Computed values

r²SCAN+rVV10 predicts that HfO₂ in the tetragonal P42/nmc phase with 3.12% tellurium substitution on the cation sublattice (σ = 0, single SQS configuration, Hf₃₁TeO₆₄) (remark: this method missed its lab check; the tetragonal cell is distorted, and is tetragonal only on average; the cell is held, and may deform if free; linear only in small fields; functionals disagree widely; the atoms moved further after the cell was relaxed, which leaves some stress) has a direction-averaged clamped-strain static permittivity of 57.3, a smallest principal value of εr^S (static) of 19.3, an intermediate principal clamped static permittivity ε^S of 66.5 and a greatest principal value of the static relative permittivity tensor at zero strain change of 86.0.
r²SCAN+rVV10 with PBEsol's Born charges and ε∞ gives perovskite SrTiO3 with 1 Hf for Ti in 4 formula units ((001) film at 0% biaxial strain, space group P1, pseudocubic axes a ≤ b, single domain at 0 K and fixed strain) (remark: this method missed its lab check; for one orientation of the dopants; the cell is polar, so this may be a frozen ferroelectric's response; omits the quantum motion that keeps real SrTiO3 non-polar) an average static dielectric constant of 85.0, a static dielectric constant perpendicular to the film of 51.6, a static εr (E ∥ a) of 97.1, a zero-frequency dielectric constant for E ∥ b of 106 and a static εr along c of 51.6.
HSE06 predicts that the tetragonal P42/nmc phase of HfO₂ with 25% Zr on cation sites, the dopants filling neighbouring cation planes one after another, planes normal to the polar phase's b axis (unstrained Hf₂₄Zr₈O₆₄ supercell) (remark: the same calculation in r2SCAN+rVV10 missed its lab check; functionals disagree widely) has a direction-averaged clamped-strain static permittivity of 71.0, a smallest principal value of εr^S (static) of 17.5, an intermediate principal clamped static permittivity ε^S of 96.7 and a greatest principal value of the static relative permittivity tensor at zero strain change of 98.9.
LDA predicts that (Sc, V)-codoped t-ZrO₂ (P42/nmc) with dopants on 6.25% and 6.25% of cation sites, respectively (σ = 0, single SQS configuration, Zr₂₈Sc₂V₂O₆₄) (remark: the same calculation in r2SCAN+rVV10 missed its lab check; the cell is held, and may deform if free) has a direction-averaged clamped-strain static permittivity of 38.0, a smallest principal value of εr^S (static) of 24.1, an intermediate principal clamped static permittivity ε^S of 42.6 and a greatest principal value of the static relative permittivity tensor at zero strain change of 47.5.
r2SCAN predicts that Hf₀.₅Zr₀.₅O₂ in the tetragonal P42/nmc phase with 6.25% cerium substitution on the cation sublattice (lattice-matched to the polar phase's (111) plane under -1% biaxial strain, own minimum-energy orientation, cation disorder from a single Hf₁₅Zr₁₅Ce₂O₆₄ SQS) (remark: the same calculation in r2SCAN+rVV10 missed its lab check; functionals disagree widely) has a direction-averaged clamped-strain static permittivity of 989.2, a static ε^S33 in the film frame, fourfold axis at ~55° to the film normal of 2042.9, a smallest principal value of εr^S (static) of 19.0, an intermediate principal clamped static permittivity ε^S of 58.8 and a greatest principal value of the static relative permittivity tensor at zero strain change of 2889.9.
LDA gives 3.12 cat.% La + 3.12 cat.% Gd co-doped tetragonal HfO₂ (P42/nmc) with compensating O vacancies on 1.56% of O sites (σ = 0, single SQS configuration, Hf₃₀LaGdO₆₃) (remark: the same calculation in r2SCAN+rVV10 missed its lab check; the tetragonal cell is distorted, and is tetragonal only on average) a direction-averaged clamped-strain static permittivity of 28.1, a smallest principal value of εr^S (static) of 22.0, an intermediate principal clamped static permittivity ε^S of 29.9 and a greatest principal value of the static relative permittivity tensor at zero strain change of 32.4.
r²SCAN+rVV10 gives Mg-substituted m-phase HfO₂ (P21/c) with a Mg cation fraction of 9.38% and a compensating O-vacancy fraction of 4.69% (σ = 0, single SQS configuration, Hf₂₉Mg₃O₆₁) a direction-averaged clamped-strain static permittivity of 16.2, a smallest principal value of εr^S (static) of 14.2, an intermediate principal clamped static permittivity ε^S of 16.8 and a greatest principal value of the static relative permittivity tensor at zero strain change of 17.5.
LDA predicts that ZrO₂ in the tetragonal P42/nmc phase with 6.25% cerium substitution on the cation sublattice (lattice-matched to the polar phase's (111) plane under -1% biaxial strain, own minimum-energy orientation, cation disorder from a single Zr₃₀Ce₂O₆₄ SQS) (remark: the same calculation in r2SCAN+rVV10 missed its lab check) has a direction-averaged clamped-strain static permittivity of 38.8, a static ε^S33 in the film frame, fourfold axis at ~55° to the film normal of 43.4, a smallest principal value of εr^S (static) of 21.9, an intermediate principal clamped static permittivity ε^S of 40.5 and a greatest principal value of the static relative permittivity tensor at zero strain change of 54.1.